m-HfO2(-111) surface, adsorbate-free, reaction AlMe2(OiPr) → AlMe(OiPr)* + Me* (dissociative adsorption), simulation cell of area 1.31 nm² / r²SCAN+rVV10 (remark: charges from the smooth valence density) / total Bader charge of the atoms that came from the gas (at the transition state): 0.25 e / total Bader charge of the atoms that came from the gas (with the products adsorbed): 0.32 e